DFT results

Compound & System & Theory & Remark & Result \\
\hline
amorphous ternary oxide containing indium and zinc in a mole ratio of 1 to 5 & Zn atom (bonded to 4 O at 1.96 to 2.19 Å), undefected host, quenched structure no. 6 & LAK on r2SCAN geometries & such values missed their lab check; a learned potential made the glass & ⁶⁷Zn quadrupolar coupling constant C_Q -14.9 MHz \\
amorphous ternary oxide containing indium and zinc in a mole ratio of 1 to 2 & Zn atom (bonded to 4 O; 3.24 Å from the defect) at an O vacancy holding two H (charge 0; as two H on metals; the missing O was bonded to 2 In and 2 Zn; nearest metals Zn at 1.9 Å, In at 2.4 Å, Zn at 2.6 Å, In at 2.8 Å and Zn at 3.0 Å) & HSE06 on r2SCAN geometries & such values missed their lab check; a learned potential made the glass & ⁶⁷Zn quadrupolar coupling constant C_Q 23.9 MHz \\
amorphous Ga-Zn oxide (Ga:Zn = 1:5) & Zn atom (neighbours O at 1.90, 1.95 and 1.99 Å; nearest metal Zn at 2.82 Å; 2.63 Å from the defect) at interstitial H (charge +1; as a hydroxyl; nearest metals Zn at 2.4 Å, Zn at 2.5 Å, Zn at 2.6 Å, Zn at 2.6 Å and Ga at 2.8 Å) & HSE06 on r2SCAN geometries & such values missed their lab check; a learned potential made the glass & ⁶⁷Zn quadrupolar coupling constant C_Q 42.6 MHz; EFG asymmetry parameter η 0.47 \\
amorphous ternary oxide containing gallium and zinc in a mole ratio of 1 to 2 & Zn atom (bonded to 4 O at 1.84 to 2.14 Å), undefected host, quenched structure no. 7 & LAK on r2SCAN geometries & such values missed their lab check; a learned potential made the glass; the sign means little, as η is near 1 & ⁶⁷Zn quadrupolar coupling constant C_Q 26.8 MHz \\